We ran B3LYP-D4/C-PCM with no outer waters on the aqueous [Hf(C2H3O2)(OH)4(H2O)]⁻ ion (octahedral, singlet, ligand bound by 1 carboxyl O; ligand, in any protonation state: acetate) and found that its maximum harmonic frequency ω_max is 3848 cm^-1.
When [TiO(SO4)(H2O)4](aq) (distorted octahedral, singlet, ligand bound by 1 sulfuryl O; ligand, in any protonation state: sulfate) is calculated with B3LYP-D4/C-PCM with no outer waters, the maximum harmonic frequency ω_max is 3817 cm^-1.
When aqueous [Ag(CN)2]⁻ (linear, singlet, ligand bound by 2 C; ligand, in any protonation state: cyanide) is calculated with B3LYP-D4/C-PCM with no outer waters, the maximum harmonic frequency ω_max is 2244 cm^-1.
We ran B3LYP-D4/C-PCM with no outer waters on aqueous [CrO2Cl2(OH)]⁻ (trigonal bipyramidal, singlet) and found that its maximum harmonic frequency ω_max is 3726 cm^-1.
When [Mg(NO3)(H2O)5]+ in water (octahedral, singlet, ligand bound by 1 O; ligand, in any protonation state: nitrate) is calculated with B3LYP-D4/C-PCM with no outer waters, the maximum harmonic frequency ω_max is 3843 cm^-1.
We ran B3LYP-D4/C-PCM with no outer waters on aqueous [Sc(NO3)(H2O)5]²⁺ (pentagonal bipyramidal, singlet, ligand bound by 2 O; ligand, in any protonation state: nitrate) and found that its maximum harmonic frequency ω_max is 3827 cm^-1.
When [MnCl(H2O)5]²⁺ dissolved in water (octahedral, quintet) is calculated with B3LYP-D4/C-PCM with no outer waters, the maximum harmonic frequency ω_max is 3817 cm^-1.
We ran B3LYP-D4/C-PCM with no outer waters on [CrF(OH)2(H2O)3](aq) (octahedral, quartet) and found that its maximum harmonic frequency ω_max is 3821 cm^-1.
We ran B3LYP-D4/C-PCM with no outer waters on aqueous [Ru(OH)3(H2O)3] (octahedral, doublet) and found that its maximum harmonic frequency ω_max is 3809 cm^-1.
We ran B3LYP-D4/C-PCM with no outer waters on aqueous [Al(C7H3NO4)(H2O)3]⁺ (octahedral, singlet, ligand bound by 2 carboxyl O and 1 ring N; ligand, in any protonation state: dipicolinate) and found that its maximum harmonic frequency ω_max is 3805 cm^-1.
We ran B3LYP-D4/C-PCM with no outer waters on [In(H2P2O7)(H2O)5]+ in water (octahedral, singlet, ligand bound by 1 phosphoryl O, protonated at phosphoryl O ×2; ligand, in any protonation state: pyrophosphate) and found that its maximum harmonic frequency ω_max is 3799 cm^-1.
We ran B3LYP-D4/C-PCM with no outer waters on [GeCl4(OH)2]²⁻ in aqueous solution (octahedral, singlet) and found that its maximum harmonic frequency ω_max is 3754 cm^-1.